| crystal | system | theory | result |
|---|---|---|---|
| atomic N on the Al-terminated Al3Ti(110) surface | the most weakly bound atom of an adsorbed layer of 5.7 N atoms/nm² (4 per cell), with the others left on the surface, most stable site | rev-vdW-DF2 | N height above the topmost atoms of the clean surface 0.00 Å; minimum N–Al interatomic distance 1.89 Å; minimum N–Ti interatomic distance 2.03 Å; distance from N to its nearest N neighbor in the adlayer 3.04 Å; net Bader charge of N -2.19 e |
| subsurface interstitial N under the Mo(111) surface | the most weakly bound atom of an adsorbed layer of 5.8 N atoms/nm² (3 per cell), with the others left on the surface, most stable site 2.15 to 4.3 Å deep | rev-vdW-DF2 | N height above the topmost atoms of the clean surface -4.23 Å; minimum N–Mo interatomic distance 1.96 Å; distance from N to its nearest N neighbor in the adlayer 5.22 Å; net Bader charge of N -1.45 e |